Computed values

According to DFT (PBEsol), a neutral Sc vacancy (site 1 of 2) in C3 Fe1 Sc3 in Cmcm (28-atom supercell) has a mean outward shift of the defect site's first shell of neighbours of 0.079 Å and a largest shift of a host atom of 0.139 Å.
At the hybrid DFT (HSE06) level, the (110) surface of Ba1 Ca2 Mg1 in P4mm (thickness t = 11.6 Å) shows a work function of 2.6 eV.
According to DFT (r2SCAN), C3 Hf6 N5 Zr2 in Cm has a density of states within about 0.4 eV of the Fermi level of 0.237 states/eV per atom.
At the DFT (r2SCAN) level, a Pb-for-Mg substitution in As2 La1 Mg1 Ni2 in C2/m (1/4 substitution) shows a density of states within about 0.4 eV of the Fermi level of 0.522 states/eV per atom.
According to DFT (r2SCAN), an Ag-for-Rh substitution (site 1 of 2) in Rh2 Sr1 in P6₃/mmc (Ag doping level: 12.5%) has a density of states within about 0.4 eV of the Fermi level of 0.939 states/eV per atom.
At the MACE-MPA-0 (machine-learned potential) level, the (10-11) surface of μ-Nb₇Fe₆ (thickness t = 4.2 Å) shows a surface energy of 2.5 J/m2.
According to SCAN, the neutral Ni self-interstitial in Bi1 La1 Ni1 in F-43m (24-atom supercell, elemental reference states) (remark: doubtful: it includes the strain energy of another functional's geometry) has a formation energy of 1.8 eV.
At the hybrid DFT (HSE06) level, the (010) surface of Ca6S5 in C2/m (6.0 Å film) shows an ionization energy of 3.7 eV.